Calculated properties

Formula & Functional & Remark & Reaction energy at infinite separation of the adsorbed species [eV] \\
\hline
surface reaction OBO_ads → BO_ads + O_ads on single-crystal Mo(110) & r²SCAN+rVV10//rev-vdW-DF2 & not checked against measurements & -0.63 \\
surface reaction CH$_3$C(CH)CH$_2$_ads → CH$_2$C(CH)CH$_2$_ads + H_ads on single-crystal Ru(10$\bar{1}$5) & RPBE//rev-vdW-DF2 & not checked against measurements & -0.37 \\